DFT results

A neutral C interstitial in rock-salt InN (Fm-3m) (32-atom cell) was studied in GGA-PBE, where its D(E) averaged from about 0.4 eV below to about 0.4 eV above EF equals 0.128 states/eV per atom.
inverse Heusler Mn2RuSi (F-43m) was studied in revTPSS (remark: doubtful), where its D(E) averaged from about 0.4 eV below to about 0.4 eV above EF equals 0.428 states/eV per atom and its highest spin moment of any atom equals 2.571 Bohr magnetons.
Within GGA-PBEsol, Cs_{Ba} in Ba2Ag2PBi (P-6m2) (5.56% Cs doping) is found to have a D(E) averaged from about 0.4 eV below to about 0.4 eV above EF of 0.100 states/eV per atom.
Within WC, Ba2ZrRuO6 (P4/mmm) is found to have a D(E) averaged from about 0.4 eV below to about 0.4 eV above EF of 0.328 states/eV per atom, a spin polarization near EF of -20.87 % and a highest spin moment of any atom of 1.081 Bohr magnetons.
WMoN2 (Pmc2_1) was studied in GGA-PBE, where its D(E) averaged from about 0.4 eV below to about 0.4 eV above EF equals 0.409 states/eV per atom.
Ta5NbC6 (C2/m) was studied in r²SCAN, where its D(E) averaged from about 0.4 eV below to about 0.4 eV above EF equals 0.297 states/eV per atom.
Pb_{Ga} (site 1 of 2) in InGaSb2 (R3m) (25% Pb doping) was studied in MS2, where its D(E) averaged from about 0.4 eV below to about 0.4 eV above EF equals 0.197 states/eV per atom.
Within GGA-PBE, Ta6In5 (P6_3/mmc) is found to have a D(E) averaged from about 0.4 eV below to about 0.4 eV above EF of 0.510 states/eV per atom.
MoVS4 (P-6m2) was studied in GGA-PBE, where its D(E) averaged from about 0.4 eV below to about 0.4 eV above EF equals 0.262 states/eV per atom, its spin polarization near EF equals -22.97 % and its highest spin moment of any atom equals 0.858 Bohr magnetons.
In_{Ag} (site 8 of 9) in Mg3Ag13 (P4mm) (site fraction 1/26) was studied in GGA-PBEsol, where its D(E) averaged from about 0.4 eV below to about 0.4 eV above EF equals 0.248 states/eV per atom.
Within PW91, MoSiAs (P4/nmm) is found to have a D(E) averaged from about 0.4 eV below to about 0.4 eV above EF of 0.568 states/eV per atom.
NbW2ZrSi4 (Pm) was studied in r²SCAN+SOC, where its D(E) averaged from about 0.4 eV below to about 0.4 eV above EF equals 0.496 states/eV per atom.
S_{N} (next to 3 Hf and 3 Zr) in HfZr2CN2 (P3m1) (12.5% S doping) was studied in r²SCAN+rVV10, where its D(E) averaged from about 0.4 eV below to about 0.4 eV above EF equals 0.257 states/eV per atom.
rock-salt titanium(III) nitride (Fm-3m) was studied in rSCAN, where its D(E) averaged from about 0.4 eV below to about 0.4 eV above EF equals 0.402 states/eV per atom.
Within revPBE, Sn2GeSi (Pmm2) (subjected to +0.5% equibiaxial strain parallel to (001), a {001} plane of the underlying tetragonal lattice) is found to have a D(E) averaged from about 0.4 eV below to about 0.4 eV above EF of 0.086 states/eV per atom.
TaTiCN (P4/mmm) was studied in WC, where its D(E) averaged from about 0.4 eV below to about 0.4 eV above EF equals 0.365 states/eV per atom.
Sb_{Mo} in MoRe3S4Te4 (R3m) (site fraction 1/4) was studied in GGA-PBEsol, where its D(E) averaged from about 0.4 eV below to about 0.4 eV above EF equals 0.280 states/eV per atom.
Co3S4 (I41/amd) was studied in r²SCAN, where its D(E) averaged from about 0.4 eV below to about 0.4 eV above EF equals 0.603 states/eV per atom.
SrSn2Pb (P4/mmm) was studied in GGA-PBE (remark: doubtful), where its D(E) averaged from about 0.4 eV below to about 0.4 eV above EF equals 0.490 states/eV per atom.
Within GGA-PBEsol, FeW (Pm-3m) is found to have a D(E) averaged from about 0.4 eV below to about 0.4 eV above EF of 0.970 states/eV per atom, a spin polarization near EF of 42.82 %, a highest spin moment of any atom of 1.689 Bohr magnetons, an intraband plasma frequency ωp (isotropic average) of 5.800 eV, an orientationally averaged ρλ figure of merit of 6.459 10⁻¹⁶ Ω m² and a mixing enthalpy (reference states: W and Fe, both in space group Im-3m) of 168.0 meV/atom.
Sn4GeSi3 (R3m) (biaxially strained by +1% in the (0001) plane) was studied in r²SCAN, where its D(E) averaged from about 0.4 eV below to about 0.4 eV above EF equals 0.148 states/eV per atom.
A neutral Mn vacancy in MnPtSb (F-43m) (24-atom cell) was studied in GGA-PBEsol, where its D(E) averaged from about 0.4 eV below to about 0.4 eV above EF equals 0.398 states/eV per atom, its spin polarization near EF equals 36.37 %, its net spin magnetic moment per cell equals 26.09 Bohr magnetons and its highest spin moment of any atom equals 3.705 Bohr magnetons.
W2MoC3 (P-6m2) was studied in GGA-PBEsol, where its D(E) averaged from about 0.4 eV below to about 0.4 eV above EF equals 0.184 states/eV per atom.
pyrite copper disulphide was studied in r²SCAN, where its D(E) averaged from about 0.4 eV below to about 0.4 eV above EF equals 0.498 states/eV per atom.
Within optB88-vdW, Ga_{Tl} in TlPb (R-3m) (12.5% Ga doping) is found to have a D(E) averaged from about 0.4 eV below to about 0.4 eV above EF of 0.517 states/eV per atom.
Within r²SCAN, Cd substituting for Sn (site 1 of 2) in Ag5HgSn2 (Pm) (1 in 8) is found to have a D(E) averaged from about 0.4 eV below to about 0.4 eV above EF of 0.243 states/eV per atom.
Within optB88-vdW, a neutral Nb vacancy (3-fold site) in Ti2NbAlC2 (P3m1) (48-atom cell) (remark: doubtful: the average over energy may be far from the value at the Fermi level itself, and can even change the other way) is found to have a D(E) averaged from about 0.4 eV below to about 0.4 eV above EF of 0.382 states/eV per atom.
Within optB86b-vdW, CaRu2Ge2 (I4/mmm) is found to have a D(E) averaged from about 0.4 eV below to about 0.4 eV above EF of 0.545 states/eV per atom.
C substituting for N (next to 6 Ti) in HfZr2Ti2N5 (R-3m) (20% C) was studied in revTPSS, where its D(E) averaged from about 0.4 eV below to about 0.4 eV above EF equals 0.320 states/eV per atom.
TaMo (Cmmm) was studied in GGA-PBEsol, where its D(E) averaged from about 0.4 eV below to about 0.4 eV above EF equals 0.692 states/eV per atom.
Within LAK, V_{Sn}[0] (next to 6 S) in Sn2S3Te (P3m1) (supercell size: 24 atoms) (remark: doubtful: the cell, or its vacuum, may be too small for this result) is found to have a D(E) averaged from about 0.4 eV below to about 0.4 eV above EF of 0.218 states/eV per atom.
Ge_{Si} in C11b niobium disilicide (I4/mmm) (site fraction 1/18) was studied in GGA-PBE, where its D(E) averaged from about 0.4 eV below to about 0.4 eV above EF equals 0.347 states/eV per atom.